Calculated properties

[LDA] ruthenium(10-10) slab, 11.6 Å thick layer: DOS within ~0.2 eV of E_F = 1.111 states/eV per atom
[LDA] CuAl7 (R-3m), (11-20) surface, 7.1 Å film: DOS within ~0.2 eV of E_F = 0.405 states/eV per atom
[SCAN] rhombohedral Ta-Mo compound TaMo4(0001) slab (R-3m, #166), 9.1 Å thick layer: DOS within ~0.2 eV of E_F = 0.730 states/eV per atom
[PBEsol] wilkmanite (trinickel tetraselenide) (C2/m, #12), (001) surface plane, 10.5 Å thick layer: DOS within ~0.2 eV of E_F = 0.670 states/eV per atom
[WC] hexagonal Co-Zn compound CoZn (P63/mmc, #194): DOS within ~0.2 eV of E_F = 1.069 states/eV per atom, spin polarisation of the electronic states near the Fermi level = -63.47 %, maximum atom-resolved spin moment = 1.410 μB
[r2SCAN] AsP, (11-20) film, about 9 Å thick, with Si for the outermost As: DOS within ~0.2 eV of E_F = 0.495 states/eV per atom
[PBEsol] Ni (Fm-3m), (001) surface, 3.5 Å film: DOS within ~0.2 eV of E_F = 1.705 states/eV per atom, spin polarisation of the electronic states near the Fermi level = -79.11 %, maximum atom-resolved spin moment = 0.760 μB
[PBE] palladium(111) slab, 9.0 Å thick layer: DOS within ~0.2 eV of E_F = 2.183 states/eV per atom
[LDA] C54 titanium disilicide(100) slab (Fddd, #70), 4.8 Å thick layer: DOS within ~0.2 eV of E_F = 0.655 states/eV per atom
[r2SCAN] orthorhombic zirconium tantalum carbide ZrTa2C3(010) slab (Immm, #71), 9.1 Å thick layer: DOS within ~0.2 eV of E_F = 0.191 states/eV per atom
[PBEsol] η2-AlCu (C2/m), (100) surface, 18.7 Å film: DOS within ~0.2 eV of E_F = 0.253 states/eV per atom
[WC] orthorhombic Cu-In-Al compound Cu2InAl3(110) slab (Fmm2, #42), 6.5 Å thick layer (remark: doubtful): DOS within ~0.2 eV of E_F = 0.301 states/eV per atom